Simulation summary

1. 3C-SiC (No. 216), hydrogen on the carbon site, charge state +1, off-site H (interstitial–vacancy-like), free-carrier scattering neglected, defect concentration 1×10²⁰ cm⁻³: HSE06 (partly with r²SCAN force constants) + T-matrix and Boltzmann transport (remark: the same calculation in r2SCAN missed its lab check on dopants that give free carriers; the defect's scattering is probably a little low; may not be converged in the phonon mesh; from a small supercell, whose images affect the defect strongly) phonon thermal conductivity at room temperature with mean free paths limited to 20 nm by boundary scattering 28.9 W/mK, phonon thermal conductivity at room temperature with mean free paths limited to 100 nm by boundary scattering 57.9 W/mK, phonon thermal conductivity at room temperature with mean free paths limited to 1000 nm by boundary scattering 87.1 W/mK
2. α-Al2O3 (R-3c), interstitial As, charge +3, no free-carrier scattering, 1e20 defects/cm³: r²SCAN + T-matrix and Boltzmann transport (remark: this method missed its lab check on dopants that give free carriers; the defect's scattering is probably a little low) in-plane (⊥ c) lattice thermal conductivity at room temperature 25.3 W/mK, κ$_{ph}$(300 K) along c 26.4 W/mK
3. alpha-GaN, gold on the gallium site, charge state +1, 3 unpaired electrons, free-carrier scattering neglected, directionally averaged: r²SCAN + T-matrix and Boltzmann transport (remark: this method missed its lab check on dopants that give free carriers; the defect's scattering is probably a little low; leaves out scattering by the defect's spin or reorientation) phonon thermal conductivity at room temperature and a defect density of 1 × 10¹⁷ cm⁻³ 238 W/mK, phononic thermal conductivity at room temperature with 1 × 10¹⁸ defects per cubic centimeter 226 W/mK, lattice thermal conductivity at room temperature for a defect concentration of 1 × 10¹⁹ cm⁻³ 180 W/mK, lattice thermal conductivity at room temperature for a defect concentration of 1 × 10²⁰ cm⁻³ 86.8 W/mK, κ$_L$ at room temperature with 1 × 10²¹ defects/cm³ 26.5 W/mK
4. beta-Si$_3$N$_4$, selenium on the nitrogen site, N position 2c on the triad axis, defect charge +1, n$_{defect}$ = 1 × 10²⁰ cm⁻³, carrier–phonon scattering omitted, orientation-averaged: r²SCAN + T-matrix and Boltzmann transport (remark: this method missed its lab check on dopants that give free carriers; the defect's scattering is probably a little low; this method makes the pure crystal's conductivity far too high) LTC at room temperature with the defect modelled solely by changes in interatomic force constants 131 W/mK